DFT results

crystal	symmetry	case	method	remark	interatomic distance from Ti to each of its 2 nearest As among the neighbours of Ti and of its original site [Å]	Ti–As stretching force constant for the 2 nearest As atoms among the neighbors of Ti and of its initial site [eV/Å²]	titanium–arsenic separation (3rd closest As atom neighbouring Ti or its initial position) [Å]	longitudinal spring constant between titanium and its 3rd nearest arsenic atom among the neighbors of its relaxed and initial positions [eV/Å²]	Ti–As distance (4th nearest As among the neighbors of Ti and of its original site) [Å]	radial force constant for the 4th shortest Ti–As contact (counting As atoms neighbouring Ti or its unrelaxed site) [eV/Å²]
cubic BAs	F-43m	Ti on B's site, neutral, 1 unpaired electron, Ti relaxed off the site, like an interstitial beside a vacancy	HSE06	its small supercell probably lowers the symmetry; rough, as its electronic state depends on the k-points	2.38	10.3	2.42	9.1	2.56	5.5